Calculated properties

B2NaO6RaY [R-3] was studied in r2SCAN meta-GGA, where its m* of holes parallel to the (001) plane equals 1.4 m_0.
C16H20O2P2 [P21/c] was studied in r2SCAN+rVV10, where its hole effective mass along b equals 3.7 m_0, its a-axis hole effective mass equals 3.8 m_0 and its hole effective mass perpendicular to the ab plane equals 44 m_0.
N2NaV [I-42d] was studied in r2SCAN meta-GGA, where its m* of holes parallel to the (001) plane equals 1.7 m_0 and its c-axis hole effective mass equals 2.8 m_0.
CeNiRbS3 [Cmcm] was studied in r2SCAN+rVV10, where its a-axis hole effective mass equals 3.5 m_0 and its c-axis hole effective mass equals 11 m_0.
Within r2SCAN meta-GGA, O8RuTlV2 [C2/m] is found to have a hole mass 6° off the c-axis of 1.5 m_0, a hole effective mass along b of 6.3 m_0 and an effective hole mass along a direction tilted 6° from the normal to the b–c plane of 21 m_0.
Within r2SCAN+U, Br6HgTlU [P-31c] is found to have a m* of holes parallel to the (001) plane of 5.2 m_0 and a c-axis hole effective mass of 2.6 m_0.
Within r2SCAN meta-GGA, Au3CsK2 [P4/mmm] is found to have a m* of holes parallel to the (001) plane of 0.18 m_0 and a c-axis hole effective mass of 0.15 m_0.
low-cristobalite AlPO4 [C2221] was studied in r2SCAN meta-GGA, where its c-axis hole effective mass equals 2.8 m_0, its a-axis hole effective mass equals 3.3 m_0 and its hole effective mass along b equals 3.6 m_0.